crystal, symmetry, system, functional, remark, result
Rb4PbBr6, R-3c, -, HSE06, -, calculated widest gap near the Fermi level 4.812 eV; calculated gap between filled and empty levels 4.812 eV
Y₃MnAl₃Ge₂, #189, -, MS0, not the ground state, density of states within about 0.2 eV of the Fermi level 0.446 states/eV per atom; spin polarisation near the Fermi level -23.72 %; largest spin moment on one atom 2.762 μB
Sr4SiGe3, Pmm2, "Al substituting for Ge (site 1 of 3), 1 in 12", PET-OMat-S (machine-learned potential), -, substitution energy 0.77 eV
K₂NiBr₅, #123, "Cl_{Br} defect (5-fold site), on 1 of 20 sublattice sites", r2SCAN, "doubtful: the cells may differ in a second way, such as a distortion that only some of them made, so their differences needn't come from the stated change", density of states within about 0.4 eV of the Fermi level 0.210 states/eV per atom; spin polarisation near the Fermi level 9.10 %; net spin moment of the cell 0.494 μB; largest spin moment on one atom 1.130 μB
Zr₃ZnIn₂, #123, "neutral Hᵢ defect, 24 atoms/cell", LDA, -, density of states within about 0.4 eV of the Fermi level 0.703 states/eV per atom
rhombohedral CdSnO₃, -, "In_{Cd} defect, on 1 of 8 sublattice sites", MS1, doubtful: it includes the strain energy of another functional's geometry, substitution energy -0.39 eV
Pt₄Cu₃Al₃, #156, "neutral Va_{Pt} defect (next to 4 Al and 4 Cu), relative to the pure elements, supercell of 30 atoms", PBEsol, -, formation energy 1.90 eV
cubic perovskite BaNbO₃, -, "Zr_{Nb} defect, on 1 of 8 sublattice sites", PBEsol, -, density of states within about 0.4 eV of the Fermi level 0.261 states/eV per atom